Simulation summary

Q: What does r2SCAN give for tetragonal SrLa2MgIr (space group P4/mmm)?
A: The number of electrons per f.u. not assigned to any atom is 0.06.